First-principles data

- dissociative electron attachment to gas-phase TaO<sub>2</sub>Cl yielding TaOCl⁻ + O: CCSD(T)//ωB97X-D3(BJ) (remark: not checked against measurements) 0 K thermochemical threshold energy 5.05 eV